Calculated properties

Q: What does HSE give for selenium replacing aluminum (SeAl) in delafossite CuAlO₂ (#166) (1/7 substitution) (remark: doubtful: it includes the strain energy of another functional's geometry)?
A: The substitution energy E_sub is 10.50 eV.

Task: estimate the N12 result for platinum replacing palladium (PtPd) in Sc₃Pd₂Zn₇ intermetallic (#12) (1/6 substitution) (remark: doubtful: it includes the strain energy of another functional's geometry).
Answer: substitution energy E_sub -0.27 eV

Q: What does PBEsol+DMFT give for strontium replacing magnesium (SrMg) in calcium magnesium ruthenium hydride (CaMgRuH₆) (#216) (1/8 substitution)?
A: The largest persistent d-electron local moment in the paramagnet is 0.030 μ_B and the highest instantaneous on-site magnetic moment of the d electrons is 1.205 μ_B.

Q: What does r²SCAN give for the (010) surface of HfTi2N2 (Immm) (8.2 Å film)?
A: The average nearest-neighbour interatomic distance is 2.067 Å, the vertical distance between the film's topmost and bottommost nuclei is 6.348 Å and the smallest interatomic separation is 1.992 Å.